| compound | space group | functional | remark | mixing energy relative to Al₂Ge₂O₇ and Ga₂Ge₂O₇ in the C2/c structure [meV atom⁻¹] |
|---|---|---|---|---|
| GaAl₃Ge₄O₁₄ | No. 1 | DFT-HSE06 | doubtful: it includes the strain energy of another functional's geometry | 1.465 |
| Ga₃AlGe₄O₁₄ | No. 1 | DFT-PBEsol | - | 1.021 |
| GaAlGe₂O₇ | No. 9 | TPSS | doubtful: it includes the strain energy of another functional's geometry | 1.106 |